Q: What does LDA give for GeP2Si (Cm) (remark: doubtful: the gap is so narrow that the bands may be inverted)?
A: The CBM effective mass is 0.31 m0.